DFT results

## Cs₂PaBr₅Cl (space group I4mm)
r²SCAN+rVV10 results
average partial charge on cesium by Bader partitioning: 0.87 e
average partial charge on protactinium by Bader partitioning: 2.32 e
average partial charge on bromine by Bader partitioning: -0.67 e
average partial charge on chlorine by Bader partitioning: -0.70 e

## Na₂MgSnSe₄ (space group C2)
r²SCAN+rVV10 results
average partial charge on sodium by Bader partitioning: 0.86 e
average partial charge on magnesium by Bader partitioning: 1.66 e
average partial charge on tin by Bader partitioning: 1.31 e
average partial charge on selenium by Bader partitioning: -1.17 e

## AuCrO₄ (space group P2₁/m)
r²SCAN+U results
average partial charge on gold by Bader partitioning: 1.16 e
average partial charge on chromium by Bader partitioning: 2.15 e
average partial charge on oxygen by Bader partitioning: -0.83 e

## C11H10Cl2N2NiO (space group P-1)
r²SCAN+rVV10 results
average partial charge on nitrogen by Bader partitioning: -1.28 e
average partial charge on hydrogen by Bader partitioning: 0.10 e
average partial charge on nickel by Bader partitioning: 1.14 e
average partial charge on carbon by Bader partitioning: 0.26 e
average partial charge on oxygen by Bader partitioning: -1.16 e
average partial charge on chlorine by Bader partitioning: -0.65 e

## K₂SnF₆·H₂O (space group Fddd)
r2SCAN results
average partial charge on potassium by Bader partitioning: 0.91 e
average partial charge on tin by Bader partitioning: 2.82 e
average partial charge on oxygen by Bader partitioning: -1.17 e
average partial charge on hydrogen by Bader partitioning: 0.58 e
average partial charge on fluorine by Bader partitioning: -0.78 e

## Y₄RuAg₃ (space group P4/mmm)
r2SCAN results
average partial charge on yttrium by Bader partitioning: 1.57 e
average partial charge on ruthenium by Bader partitioning: -1.88 e
average partial charge on silver by Bader partitioning: -1.46 e

## Y₅As₂O₁₀Br (space group C2/m)
r2SCAN results
average partial charge on yttrium by Bader partitioning: 2.25 e
average partial charge on arsenic by Bader partitioning: 1.72 e
average partial charge on oxygen by Bader partitioning: -1.39 e
average partial charge on bromine by Bader partitioning: -0.76 e

## YNi12B6 (space group R-3m)
r2SCAN results
average partial charge on yttrium by Bader partitioning: 1.88 e
average partial charge on nickel by Bader partitioning: -0.02 e
average partial charge on boron by Bader partitioning: -0.28 e

## CaNiGa₃Ge (space group I4mm)
r2SCAN results
average partial charge on calcium by Bader partitioning: 1.32 e
average partial charge on nickel by Bader partitioning: -0.66 e
average partial charge on gallium by Bader partitioning: 0.05 e
average partial charge on germanium by Bader partitioning: -0.81 e

## Y2Cu3Au (space group Fmmm)
r2SCAN results
average partial charge on yttrium by Bader partitioning: 1.73 e
average partial charge on copper by Bader partitioning: -0.67 e
average partial charge on gold by Bader partitioning: -1.45 e

## Sr3Ag8In3 (space group C2/m)
r2SCAN results
average partial charge on strontium by Bader partitioning: 1.40 e
average partial charge on silver by Bader partitioning: -0.50 e
average partial charge on indium by Bader partitioning: -0.05 e

## SrYAgS₃ (space group C2/m)
r2SCAN results
average partial charge on silver by Bader partitioning: 0.36 e
average partial charge on strontium by Bader partitioning: 1.55 e
average partial charge on yttrium by Bader partitioning: 2.04 e
average partial charge on sulfur by Bader partitioning: -1.32 e

## TlPbRuCl₆ (space group P3̄1c)
r²SCAN+rVV10 results
average partial charge on thallium by Bader partitioning: 0.78 e
average partial charge on lead by Bader partitioning: 1.34 e
average partial charge on ruthenium by Bader partitioning: 1.22 e
average partial charge on chlorine by Bader partitioning: -0.56 e

## TaCoNi₆ (space group P4/mmm)
r2SCAN results
average partial charge on tantalum by Bader partitioning: 1.34 e
average partial charge on cobalt by Bader partitioning: 0.30 e
average partial charge on nickel by Bader partitioning: -0.27 e

## stannous selenide (space group Cmcm)
r²SCAN+rVV10 results
average partial charge on tin by Bader partitioning: 0.87 e
average partial charge on selenium by Bader partitioning: -0.87 e

## K₄Nb₈SiO₁₈(PO₄)₄ (space group P4̄m2)
r2SCAN results
average partial charge on potassium by Bader partitioning: 0.90 e
average partial charge on niobium by Bader partitioning: 2.95 e
average partial charge on silicon by Bader partitioning: 3.31 e
average partial charge on phosphorus by Bader partitioning: 3.90 e
average partial charge on oxygen by Bader partitioning: -1.36 e